With DFT (PBEsol), we obtain for the (001) surface of Ta2MoO6 (P42/mnm) (4.3 Å film) a WF of 3.41 eV.